Calculated properties

| Crystal | Symmetry | lab value | Functional | Result |
|---|---|---|---|---|
| CsCl-type YMg | - | shear modulus 26.8 GPa (Voigt average from measured stiffnesses), C11 53.3 GPa, C12 36.4 GPa | revPBE+D3 | orientation-averaged shear modulus G 23.0 GPa; orientation-averaged Young's modulus 58.3 GPa; orientation-averaged Poisson's ratio 0.269; elastic stiffness coefficient c11 53.6 GPa; elastic stiffness coefficient c12 36.2 GPa; elastic stiffness coefficient c13 36.2 GPa |
| Ni2SiO4 (nickel orthosilicate) | Fd-3m, #227 | a = 8.045 Å (spinel) | optB88-vdW | a 8.100 Å |